Computed values

DD-PBE0 on HSE06 geometries run on wurtzite gallium mononitride, Li(Ga)–In(Ga), charge 0, spin 1, about C1 symmetry, nucleus: Ga with 4 N at 1.92 to 1.95 Å, 1.95 Å from the atom with the most spin (remark: the isotropic part lacks core polarization) finished: A_iso(⁶⁹Ga) = -50.0 MHz, Ga-69 dipolar hyperfine constant A_dip (A∥ = A_iso + 2A_dip) = 0.96 MHz
r2SCAN with semicore states run on amorphous In-Zn oxide (In:Zn = 1:3), O atom (bonded to 1 In and 3 Zn at 1.90 to 2.44 Å), defect-free, quenched sample 7 (remark: such values missed their lab check; a learned potential made the glass) finished: ¹⁷O quadrupole coupling constant (C_Q) = 3.30 MHz
PBEsol + Kubo-Greenwood run on iridium (space group Fm-3m, No. 225), randomly distributed substitutional Mg on Ir sites, 5.8 per 100 lattice sites, atoms at rest, averaged over directions (remark: spin-orbit coupling, which is left out, would probably raise it) finished: electrical resistivity in the T → 0 limit = 24.0 μΩ·cm, residual electrical resistivity normalized by defect concentration = 4.2 μΩ cm per % of sites
r²SCAN run on a-In–Ga–Zn–O with cation ratio In:Ga:Zn = 2:1:2, Ga atom (bonded to 5 O; to 4 O without the defect; 2.69 Å from the defect) at an O vacancy (charge 0; the missing O was bonded to 2 Ga and 1 Zn; nearest metals Ga at 1.3 Å, Zn at 1.9 Å, Ga at 2.7 Å, Zn at 2.8 Å and In at 3.4 Å) (remark: not checked against measurements; a learned potential made the glass; includes a lasting rearrangement of the glass; with the core hole its sign may differ) finished: Ga 1s XPS binding energy shift (initial-state approximation) referenced to the mean of all Ga sites in the defect-free film = 0.55 eV, initial-state Ga 1s core-level binding energy shift relative to the same atom in the defect-free structure = 0.45 eV
LDA run on perovskite SrTiO3:Ca,Hf (6 Ca_Sr + 6 Hf_Ti per 8 f.u.), one quasi-random cell, stress-free, space group P1, pseudocubic axes a ≤ b ≤ c (remark: not checked against measurements; the perovskite cell's tilts and polarity may come from its cation order; omits the quantum motion that keeps real SrTiO3 non-polar; includes local shifts around the defects) finished: average Ti polar off-centering along a = 0.040 Å, average b-axis polar displacement of titanium atoms = 0.032 Å, mean polar off-centring of titanium along the c axis = 0.115 Å
r2SCAN+rVV10 run on F-terminated m-HfO2(-111) (18.3 F nm⁻²), C atom (bonded to 3 H and Al; one of 2 alike) of intact adsorbed AlMe2(OiPr), coverage 0.76 per nm² (remark: the surface is metastable, as it has a lower form; a bond of the surface opens) finished: smallest bonded C–H distance = 1.09 Å, distance from C to its farthest bonded H neighbor = 1.10 Å, carbon–aluminum bond length = 1.94 Å, Δz above the uppermost heavy atom of the adsorbate-free surface = 2.2 Å
HSE06 run on interstitial H in amorphous In-Si oxide (In:Si = 5:1), mean over 8 sites with 1 In around the site, Fermi level at the conduction band minimum, against ½H2 (remark: a learned potential made the glass; not checked against measurements) finished: formation energy of the defect with charge -1 (non-hydride configurations excluded at charge -1) = 1.24 eV
r2SCAN+rVV10 run on amorphous SiO2 with a surface OH density of 4.1 nm⁻², band of the C-C stretch of CH bonded to two C (mixed with the bend of CH bonded to two C; the 3rd highest in wavenumber of 4 such; one mode per cell) at the reacting site after the step O-H* + SiPh(OMe)3 → O-SiPh(OMe)2* + MeOH, 1.5 nm² cell (remark: not checked against measurements; one small patch, and a learned potential made the glass; the product may have lower forms) finished: infrared intensity I_⊥ (per cell, field perpendicular to the surface plane) = 0.0 km/mol
r²SCAN run on amorphous gallium zinc oxide with an atomic Ga:Zn ratio of 5:1, O atom (bonded to 2 Ga and 1 Zn; 3.53 Å from the defect) at interstitial H (charge -1; as H on metal; nearest metals Ga at 1.6 Å, Ga at 2.3 Å, Ga at 2.8 Å, Ga at 2.9 Å and Zn at 3.0 Å) (remark: not checked against measurements; a learned potential made the glass; usually not the lowest form at this charge; without the cell's charged background, about 0.2 eV higher per unit of positive charge; with the core hole its sign may differ) finished: O 1s XPS binding energy shift (initial-state approximation) referenced to the mean of all O sites in the defect-free film = 0.15 eV, initial-state O 1s core-level binding energy shift relative to the same atom in the defect-free structure = -0.04 eV
r2SCAN+rVV10 run on a single Zn adatom on bare RuO2(110), unreacted with the surface (remark: this method missed its lab check; the slab's magnetism may be an artefact) finished: energy required to remove the adatom from the surface to vacuum as a free atom = 1.27 eV
rev-vdW-DF2 run on COOH adsorbed on Rh(111) precovered with 1.3 hfac per nm², 1.57 nm² cell, hfac: hexafluoroacetylacetonate (remark: this method missed its lab check on clean surfaces; the clean surface's cell may differ in width) finished: ΔΔE_ads vs. clean surface (positive = weaker binding) = -0.19 eV
r2SCAN+rVV10 run on hydroxylated monoclinic ZrO2(-111), with 4.5 bridging OH per nm², surface Zr atom (bonded to 6 O, and to O of the adsorbate; 1.6 Å below the adsorbate-free surface's top heavy atom) beside adsorbed atomic O, coverage 0.75 per nm² (remark: a bond of the surface opens) finished: smallest bonded Zr–O distance = 2.00 Å, distance from Zr to its farthest bonded O neighbor = 2.43 Å, Zr–O bond length to the adsorbate = 2.26 Å
rev-vdW-DF2 run on SiHCl2 adsorbed on Co/Si-terminated CoSi(100) precovered with 2.6 acac per nm², 1.56 nm² cell, acac: acetylacetonate (remark: this method missed its lab check on clean surfaces) finished: E_f [HCl(g)/SiH4(g)/H2(g) reference] = -2.61 eV
rev-vdW-DF2//r2SCAN+rVV10 run on fluorinated α-Al2O3(0001), with 15.3 F per nm², reaction Al(acnac)3* → Al vacancy + Al(acnac)3(g) (acnac = 4-iminopent-2-en-2-olate) at a top Al atom (originally bonded to 3 O and 3 F), 1.37 nm² cell (remark: not checked against measurements; a state may be metastable) finished: etch product desorption energy = 1.58 eV
r²SCAN run on diffusion of the pair of substitutional Cl and a vacancy on Al sites along the Σ5 (210)[001] symmetric tilt grain boundary in L12 Al3Sc (remark: not checked against measurements) finished: ΔE_m ([001]) = 1.72 eV, ΔE_m ([1-20]) = 1.99 eV, minimum migration barrier over directions, relative to the bulk value = 0.12 eV, migration barrier in the easiest direction minus the bulk's, plus the segregation energy = -2.31 eV
LAK on r2SCAN geometries run on amorphous indium zinc oxide with an atomic In:Zn ratio of 5:1, In atom (bonded to 5 O at 2.06 to 2.17 Å), defect-free, quenched sample 3 (remark: such values missed their lab check, which had only other elements; a learned potential made the glass) finished: ¹¹⁵In quadrupolar coupling constant C_Q = 233 MHz